Simulation summary

| crystal | functional | result |
|---|---|---|
| 4H-SiC crystal grown at 1200 °C (anion share 0.8) with Al incorporated at 10^17.4 cm⁻³ | VASP (PBEsol with hybrid band edges) | log10 p (cm^-3) 15.50; log10 of the number of compensating elementary charges per cm³ 12.12; supersaturation (μ − μ_sat) -0.584 eV |
| Si:Ga ([Ga] = 10^19 cm⁻³) grown at 1200 °C | VASP (PBEsol with hybrid band edges) | log10 p (cm^-3) 19.00; log₁₀ of the solubility C_sol in cm⁻³ 20.04; supersaturation (μ − μ_sat) -0.485 eV |
| GaAs, doped with 10^19.85 cm⁻³ Be, grown at 850 °C with anion share 0.5 | HSE (33% exact exchange) defect energies in mass action | log10 p (cm^-3) 19.85; supersaturation (μ − μ_sat) -0.0941 eV |
| CuI grown at 250 °C (anion share 0.74) with Na at a doping level of 10^17 cm⁻³ | VASP (PBEsol with hybrid band edges) | log10 p (cm^-3) 18.81; acceptor ionization energy EA 0.150 eV; log₁₀ of the solubility C_sol in cm⁻³ 16.31; supersaturation (μ − μ_sat) 0.0712 eV |
| AlAs with 40% GaAs, doped with 10^19.3 cm⁻³ Be, grown at 900 °C with anion share 0.66 and 10^−1 bar of hydrogen, annealed at 450 °C | Our DFT code (r2SCAN) | log10 p (cm^-3) 19.30; supersaturation (μ − μ_sat) -0.522 eV |
| Si, doped with 10^19.9 cm⁻³ B and 10^16 cm⁻³ P, grown at 1200 °C with 10^−4 bar of hydrogen, annealed at 600 °C | VASP (PBEsol with hybrid band edges) | log10 p (cm^-3) 19.90; acceptor ionization energy EA 0.0274 eV; supersaturation (μ − μ_sat) -0.0294 eV |
| CuI grown at 350 °C (anion share 0.8) with S at a doping level of 10^15.1 cm⁻³ | VASP (PBEsol with hybrid band edges) | log10 p (cm^-3) 19.21; log10 of the number of compensating elementary charges per cm³ 18.07; log₁₀ of the solubility C_sol in cm⁻³ 18.54; supersaturation (μ − μ_sat) -0.225 eV |
| CdTe grown at 900 °C (anion share 0) with Li at a doping level of 10^17 cm⁻³ | VASP (PBEsol with hybrid band edges) | log10 p (cm^-3) 1.567; log10 of the number of compensating elementary charges per cm³ 16.8; log₁₀ of the solubility C_sol in cm⁻³ 21.27; supersaturation (μ − μ_sat) -0.887 eV |
| SnS grown at 500 °C (anion share 1) with Ag at a doping level of 10^15 cm⁻³ | VASP (PBEsol) | log10 p (cm^-3) 19.69; acceptor ionization energy EA 0.00140 eV; supersaturation (μ − μ_sat) -0.707 eV |
| GaAs incorporating 10% GaP and 10^18.9 magnesium atoms per cm³, grown at 1000 °C with anion share 0.8 under a hydrogen pressure of 10^−2 bar and subsequently heat-treated at 500 °C | Our DFT code (r2SCAN) | log10 p (cm^-3) 18.88; log₁₀ of the solubility C_sol in cm⁻³ 19.96; supersaturation (μ − μ_sat) -0.504 eV |
| WSe2, doped with 10^20.7 cm⁻³ Nb, grown at 1100 °C with anion share 0.6 | Our DFT code (r2SCAN) | log10 p (cm^-3) 20.70; acceptor ionization energy EA 0.0823 eV; supersaturation (μ − μ_sat) -0.265 eV |
| Si, doped with 10^20 cm⁻³ B, grown at 1200 °C with 10^−4 bar of hydrogen | HSE (25% exact exchange in Si, 33% in Ge) defect energies in mass action | log10 p (cm^-3) 20.00; supersaturation (μ − μ_sat) 0.175 eV |
| AlSb incorporating 30% GaSb and 10^20.35 zinc atoms per cm³, grown at 700 °C with anion share 1 under a hydrogen pressure of 10^−3 bar and subsequently heat-treated at 350 °C | VASP (PBEsol with hybrid band edges) | log10 p (cm^-3) 20.19; acceptor ionization energy EA 0.0267 eV; log10 of the number of compensating elementary charges per cm³ 19.48; supersaturation (μ − μ_sat) 0.0696 eV |
| ZnTe grown at 450 °C (anion share 0.3) with As at a doping level of 10^16.9 cm⁻³ | VASP (PBEsol with hybrid band edges) | log10 p (cm^-3) 16.86; log10 of the number of compensating elementary charges per cm³ 12.32; supersaturation (μ − μ_sat) -0.253 eV |
| SnSe grown at 300 °C (anion share 1) with Na at a doping level of 10^19.83 cm⁻³ | VASP (PBEsol with hybrid band edges) | log10 p (cm^-3) 19.83; log10 of the number of compensating elementary charges per cm³ 15.24; supersaturation (μ − μ_sat) 0.111 eV |
| Ge–35% Si alloy with B and Sn concentrations of 10^20.35 and 10^20 cm⁻³ respectively, grown at 900 °C and a hydrogen partial pressure of 10^0 bar | VASP (PBEsol with hybrid band edges) | log10 p (cm^-3) 20.35; acceptor ionization energy EA 0.0141 eV; supersaturation (μ − μ_sat) 0.527 eV |